Computed values

compound  space group  system  functional  remark  highest-frequency Γ mode without LO–TO splitting [1/cm]
KRbMg₂Bi₂  P4mm, #99  -  r²SCAN  without LO-TO splitting  249
TiMo₃Se₂Te₆  P3m1, #156  +2% uniaxial deformation along [11̄00]  r²SCAN+rVV10  without LO-TO splitting  321
NaCd2AlS4  I-42m  -  MACE-MPA-0 (machine-learned potential)  without LO-TO splitting  414
Al3NPAs  Imm2  +1% uniaxial strain along [010]  r²SCAN  without LO-TO splitting  530
Cd₃HgS₂Se₂  R3m, #160  -  r²SCAN  without LO-TO splitting  284
Li₃Tl  Fm3̄m, #225  pressurized to 1.5 GPa  HSE  without LO-TO splitting  365
thallium fluoride  P4/nmm, #129  pressurized to 1 GPa  r²SCAN+rVV10  without LO-TO splitting  237
AgAuSn  I4mm, #107  -  SevenNet-0 (machine-learned potential)  without LO-TO splitting  121
manganese metagermanate ilmenite  -  -  rigid-ion Morse (force field)  without LO-TO splitting  851
MgCd2Zn2O5  R3m  -2% biaxial strain in the (10-10) plane  HSE  without LO-TO splitting  649
Ba₂Co₂OSe₂F₂  I4/mmm, #139  -  HSE  without LO-TO splitting  372
Ba2FeO2F2  I4/mmm  on the lattice of Sr2FeO2F2  r²SCAN  without LO-TO splitting  466